Calculations on CaSe3V (#62) with LDA yield a magnetization M of 0.20 μB per atom.
Calculations on AlCr (#227) (biaxially strained by +3% in the (110) plane) with r2SCAN yield a magnetization M of 0.00 μB per atom.
With optB88-vdW+U, we obtain for Mg2LaSmCu4 (P-6m2) (-1% uniaxial strain along [0001]) a magnetization M of 0.76 μB per atom.
Calculations on FePdSb (#129) (up-down-up-down spin configuration) with HSE06 yield a magnetization M of 0.00 μB per atom.